{"formula": "ZrTe", "sg": "P-6m2", "xc": "rev-vdW-DF2", "density of states within about 0.4 eV of the Fermi energy [states/eV per atom]": 0.284}
{"formula": "Sc₆As₂SeS₃", "sg": "C2, #5", "xc": "AM05", "density of states within about 0.4 eV of the Fermi energy [states/eV per atom]": 0.456}
{"formula": "Fe₃Co₄NiB₄", "sg": "Amm2, #38", "xc": "HSE06", "density of states within about 0.4 eV of the Fermi energy [states/eV per atom]": 0.254, "near-E_F spin polarization [%]": -10.40, "largest atomic spin magnetic moment [Bohr magnetons]": 3.130}
{"formula": "BaRuO₃", "sg": "P6₃mc, #186", "xc": "LAK", "density of states within about 0.4 eV of the Fermi energy [states/eV per atom]": 0.585}
{"formula": "VPt₄SSe₉", "sg": "P3m1, #156", "case": "As incorporated on the Se sublattice (As_{Se}) (site 8 of 9), 1 in 27", "xc": "r2SCAN+D3(BJ)", "remark": "doubtful: the cells may differ in a second way, such as a distortion that only some of them made, so their differences needn't come from the stated change", "density of states within about 0.4 eV of the Fermi energy [states/eV per atom]": 0.262, "near-E_F spin polarization [%]": 39.21, "net spin magnetic moment per cell [Bohr magnetons]": 4.013, "largest atomic spin magnetic moment [Bohr magnetons]": 1.611}
{"formula": "Ca₄RhPd₃", "sg": "P4/mmm, #123", "case": "neutral vacant Pd site (Va_{Pd}) (site 1 of 3), 32-atom cell", "xc": "HSE06", "density of states within about 0.4 eV of the Fermi energy [states/eV per atom]": 0.292}
{"formula": "Mg₂CoSn", "sg": "P6₃/mmc, #194", "xc": "mTASK", "density of states within about 0.4 eV of the Fermi energy [states/eV per atom]": 0.606}
{"formula": "Mg₆Ag₅Sn", "sg": "Immm, #71", "case": "In incorporated on the Sn sublattice (In_{Sn}), 1 in 4", "xc": "HSE06", "remark": "doubtful", "density of states within about 0.4 eV of the Fermi energy [states/eV per atom]": 0.228}